Simulation summary

Calculations on KIn(CN)$_{4}$ (I4$_{1}$/a, #88) with HSE06 yield a computed E$_{gap}$ of 7.57 eV.